[r2SCAN] Lu3Co2Cd (P4/mmm): bulk modulus = 78 GPa
[the study of adsorption in the RPA (on RPBE's orbitals and structures)] Zr3Ga5(001) surface (Cmcm, No. 63): energy of CO on one atom less that at its best other site, in the RPA = 0.37 eV